First-principles data

gas-phase reaction e + TiH₂F → TiHF + H⁺ + 2e; PBE0-D3(BJ)//ωB97X-D3(BJ) (remark: not checked against measurements); 0 K thermochemical threshold energy 16.18 eV
gas-phase dissociative ionization e⁻ + RhH(chd) → RhH + chd⁺ + 2 e⁻, chd: 1,3-cyclohexadiene; ωB97M-V//ωB97X-D3(BJ) (remark: not checked against measurements); 0 K thermochemical threshold energy 9.89 eV